At the PBEsol level, the intermetallic AgCuAl₂(112̄0) surface (#160) (8.6 Å film) shows a density of states within about 0.2 eV of the Fermi level of 0.376 states/eV per atom.

According to rev-vdW-DF2, a two-dimensional (2D) nanosheet of B₂CSe (#160) (1 layer) has a formation energy of 0.27 eV/atom.

At the r²SCAN level, substitutional iron on the gallium site (site 1 of 3) in gallium aluminum nitride Ga₅AlN₆ (#146) (10% Fe) shows a theoretical widest gap near the Fermi level of 1.694 eV and a theoretical gap between filled and empty levels of 1.694 eV.

According to PET-MAD-S 1.6 (machine-learned potential), intermetallic KRb₂Bi (#216) has a formation energy of -0.50 eV/atom.

At the PBE level, a neutral boron vacancy (site 2 of 3) in hP12-WB₂ (#194) (48-atom cell, B-rich) shows a formation energy of -0.53 eV.

According to PBE+D3(BJ), the cubic BAs(110) surface (#216) (10.1 Å film) (remark: doubtful: it includes the strain energy of another functional's geometry) has a surface energy of 1.91 J/m2.

At the LDA level, the (100) surface plane of nickel boride Ni₂B (#140) (7.5 Å film) shows a density of states within about 0.2 eV of the Fermi level of 0.695 states/eV per atom.

At the rev-vdW-DF2 level, the (100) surface plane of tantalum selenide Ta₂Se (#129) (6.7 Å film) shows a work function of 4.16 eV.

According to PBE, the (100) surface of Hf4PtCd (C2/m) (11.5 Å film) has a surface energy of 2.52 J/m2.

When undoped ZnO (P63mc) is measured, the band gap is 3.2 eV (300 K). According to GW (G0W0@PBE), substitutional magnesium on the zinc site in wurtzite ZnO (25% Mg) has a theoretical widest gap near the Fermi level of 2.485 eV and a theoretical gap between filled and empty levels of 2.485 eV.

According to MS2, substitutional bismuth on the germanium site in Cd₂SnGeO₆ (#146) (1 in 4) (remark: doubtful) has a net spin moment of the cell of 0.481 μB and a largest spin moment on one atom of 0.065 μB.

According to PBE, a neutral Ta vacancy in TaWMo2N4 (P3m1) (32-atom cell) has a density of states within about 0.4 eV of the Fermi level of 0.337 states/eV per atom.